Calculated properties

compound, symmetry, system, method, remark, result, measured
cubic ZrMoZn4, "F-43m, #216", +0.5% (111) biaxial strain, PET-OMat-S (machine-learned potential), -, strain energy per atom 0.579 meV per atom; mean in-plane stress σ∥ (positive = tensile) 1.181 GPa, -
trigonal NaLiHfF6, "P312, #149", -, DFT-PBEsol, -, cell volume per atom 12.4 Å^3/atom, -
tetragonal YScSi, "P4/nmm, #129", -, HSEsol, -, second-order elastic constant C33 203.8 GPa; second-order elastic constant C44 59.71 GPa; VRH Poisson's ratio 0.204; longitudinal sound velocity vl (polycrystalline) 6.475 km/s; vt (polycrystal) 3.947 km/s; θD from the mean sound velocity 461.4 K, -
monoclinic MgZnPb2Br8, "C2/m, #12", "under uniaxial strain of -4.5% in the [010] direction, other dimensions fixed", HSE06+D3(BJ), -, calculated energy gap 3.09 eV, -
monoclinic La2HfZrN2O4, "C2, #5", -, DFT (LDA), doubtful: it includes the strain energy of another functional's geometry, ΔH_mix relative to LaHfNO2 (I212121) and LaZrNO2 (I212121) -0.037 meV per atom, -
tetragonal tin monophosphide, "I4mm, #107", -, DFT-PBEsol, -, incompressibility 68 GPa, -
rhombohedral In3Al4P4Sb3, "R3m, #160", -, hybrid DFT (HSE06), -, cell volume per atom 26.1 Å^3/atom, -
orthorhombic Rb3KI4, "Cmmm, #65", -1% (001) biaxial strain, WC, -, strain energy per atom 0.590 meV per atom; mean in-plane stress σ∥ (positive = tensile) -0.204 GPa, -
orthorhombic Ir5Pt, "Cmmm, #65", +2% (001) biaxial strain, DFT-PBEsol, -, lowest Γ-point phonon frequency excluding acoustic modes (imaginary reported as negative) 90.73 1/cm, -
RuCoPbO6, P312, at 6 GPa, v2-sregTM, -, density of electronic states g(E) within roughly 0.2 eV on either side of the Fermi level 0.450 states/eV per atom; degree of spin polarisation around EF 25.84 %; maximum local spin moment 1.617 μB, -
MgZn3O4, P-43m, -, hybrid DFT (HSE06), without LO-TO splitting, highest phonon wavenumber at q = 0 (without LO–TO splitting) 553 1/cm, -
trigonal GaAl3As2P2, "P3m1, #156", -, DFT (LDA), -, ΔEf -0.48 eV atom⁻¹, -
RbIrSe2, R-3m, -, BLYP, -, cell volume per atom 26.3 Å^3/atom, -
cubic LaFeF6, "Fm-3m, #225", "(110) in-plane biaxial strain of +1.6%, no out-of-plane cell relaxation", SCAN, -, net magnetization 0.62 Bohr magnetons per atom, -
NbNi5, F-43m, -, DFT (r2SCAN), -, lattice parameter a 6.529 angstrom; volumetric mass density 9.221 g/cm³; mean nearest-neighbor separation 2.434 angstrom; shortest Nb–X distance (X in the first shell) 2.708 angstrom; d_max from Nb to its first coordination shell 2.827 angstrom, -
scheelite calcium tungstate, -, +3.38% shear deformation between [110] and [001], HSE06+BSE, -, exciton binding energy (lowest direct state) 1.493 eV; excitation energy of the lowest-lying bright excitonic state 4.650 eV; index of refraction at 589 nm (excitons included) 2.018, unstrained CaWO4 (I41/a): refractive index 1.92 (at 430 nm)
orthorhombic In4AlP3Sb2, "Imm2, #44", -, hybrid DFT (HSE06), -, calculated minimum direct band gap 0.715 eV; orientationally averaged effective hole mass (harmonic average) 0.148 m0, -
rhombohedral Hf3STe5, "R3, #146", -, optB88-vdW, -, density of electronic states g(E) within roughly 0.4 eV on either side of the Fermi level 0.236 states/eV per atom, -
cubic MgGa3, "Pm-3m, #221", -, vdW-DF3-opt2, -, density of electronic states g(E) within roughly 0.2 eV on either side of the Fermi level 0.362 states/eV per atom; average Fermi velocity 12.18 10⁵ m/s, -
monoclinic SrCuLaSe3, "P21/m, #11", -, r2SCAN+D3(BJ), -, cell volume per atom 27.1 Å^3/atom, -
LaSc2Zn, P4/mmm, -, SevenNet-l3i5 (machine-learned potential), -, Voigt–Reuss–Hill shear modulus 19.44 GPa; Young's modulus (Voigt–Reuss–Hill average) 51.13 GPa; second-order elastic constant C11 69.86 GPa; second-order elastic constant C12 27.11 GPa; second-order elastic constant C13 37.71 GPa; second-order elastic constant C33 71.95 GPa, -
Sr2CaO3, P-3m1, +0.5% biaxial strain in the (0001) plane, DFT-PBEsol, -, cell volume per atom 15.9 Å^3/atom, -
tetragonal TiRh2Al3, "P4/mmm, #123", "(001) in-plane biaxial strain of +1.5%, no out-of-plane cell relaxation", hybrid DFT (HSE06), -, density of electronic states g(E) within roughly 0.2 eV on either side of the Fermi level 0.295 states/eV per atom; strain energy per atom 7.758 meV per atom; mean in-plane stress σ∥ (positive = tensile) 5.697 GPa, -
Pb2Sn2SSe3, Pmm2, "+1.5% uniaxial strain along [010], other dimensions held", BEEF-vdW, without LO-TO splitting, highest phonon wavenumber at q = 0 (without LO–TO splitting) 187 1/cm, -